Calculations on Ti₂Zn₂NiCuAl₂ in P-4m2 with SevenNet-l3i5 (machine-learned potential) yield a formation energy of -0.3 eV/atom.

With PET-OMat-S (machine-learned potential), we obtain for AgAl4 in R-3m a volume of 17 Å³/atom.